Relaxed structures from a DFT study of a free-standing 0.65 nm diameter [110] nanowire of Pt2Si (I4/mmm); 12 atoms per repeat

They can include metastable forms, forms that only their symmetry keeps from distorting, and reference structures, such as a clean host or a free molecule. Many lattices were held, and may come from another functional.

A wire (8 Pt and 4 Si atoms), relaxed in PBEsol:
12
Lattice="5.5815 0 0 0 16.6 0 0 -8.3 14.376" pbc="T F F"
Pt 1.983 3.07 5.191
Pt 3.609 5.218 5.195
Pt 4.864 2.946 5.562
Pt 0.729 5.344 5.555
Si 3.045 2.07 6.825
Si 2.54 6.229 6.821
Si 5.579 4.155 7.45
Pt 1.427 2.511 8.489
Pt 4.151 5.794 8.492
Pt 4.331 2.52 8.668
Pt 1.248 5.789 8.665
Si 2.786 4.153 9.342

A wire (8 Pt and 4 Si atoms), relaxed in PBEsol:
12
Lattice="5.5815 0 0 0 16.6 0 0 -8.3 14.376" pbc="T F F"
Pt 1.363 2.816 5.498
Pt 4.219 2.816 5.498
Pt 1.363 5.484 5.498
Pt 4.219 5.484 5.498
Si 2.791 1.749 6.907
Si 2.791 6.551 6.907
Si 0 4.15 6.987
Pt 1.343 2.695 8.478
Pt 4.239 2.695 8.478
Pt 1.343 5.605 8.478
Pt 4.239 5.605 8.478
Si 2.791 4.15 9.548

A wire (8 Pt and 4 Si atoms), relaxed in r2SCAN:
12
Lattice="5.5815 0 0 0 16.6 0 0 -8.3 14.376" pbc="T F F"
Pt 1.996 3.04 5.159
Pt 3.594 5.251 5.16
Pt 4.85 2.959 5.57
Pt 0.741 5.333 5.564
Si 3.021 2.053 6.82
Si 2.564 6.244 6.815
Si 5.581 4.153 7.469
Pt 1.429 2.511 8.504
Pt 4.151 5.793 8.505
Pt 4.313 2.513 8.663
Pt 1.266 5.796 8.658
Si 2.787 4.153 9.368
